* IrAlF6 (R-3): GGA-PBEsol formation energy -2.35 eV atom⁻¹
* cesium rubidium copper arsenide Cs3RbCu2As2 (Pm, #6): LDA (remark: doubtful: it includes the strain energy of another functional's geometry) formation energy -0.33 eV atom⁻¹
* CuC2N2S2 (P-1): HSE06 (remark: doubtful: it includes the strain energy of another functional's geometry) formation energy 0.27 eV atom⁻¹
* intermetallic BaLaAu2Zn2 (P-3m1, #164): mBEEF formation energy -0.72 eV atom⁻¹
* cesium potassium silver antimonide CsKAgSb (Ama2, #40): LDA (remark: doubtful: it includes the strain energy of another functional's geometry) formation energy -0.36 eV atom⁻¹
* Ti4MoV3C4 (R3m): PET-OMAD-S (machine-learned potential) formation energy -0.56 eV atom⁻¹
* Ga3PO7 (R3m, #160): SevenNet-0 (machine-learned potential) formation energy -2.02 eV atom⁻¹
* MgB2C2 (I4/mcm, #140): PET-OMAD-S (machine-learned potential) formation energy -0.03 eV atom⁻¹
* Mg3Te2Cl2 (I213, #199): PET-MAD-S 1.6 (machine-learned potential) formation energy -1.43 eV atom⁻¹
* Au2CdSiSe4 (I-42m, #121): HSE06 formation energy -0.31 eV atom⁻¹
* B5N3As2 (Imm2, #44): PET-OMAD-S (machine-learned potential) formation energy -0.32 eV atom⁻¹
* lithium iron zirconium oxide LiFeZr2O6 (R3, #146): GGA-PBEsol formation energy -2.62 eV atom⁻¹
* CaZn2 (Imma): optB88-vdW (remark: doubtful: it includes the strain energy of another functional's geometry) formation energy -0.37 eV atom⁻¹; vs measured: formation enthalpy -22.5 kcal/mol (298 K)
* ZrSi2C3 (Imm2, #44): GGA-PBEsol formation energy -0.05 eV atom⁻¹
* Ba3SiO5 (I4/mcm): r²SCAN formation energy -3.16 eV atom⁻¹
* Ti4InSiN2 (P-6m2): r²SCAN formation energy -1.26 eV atom⁻¹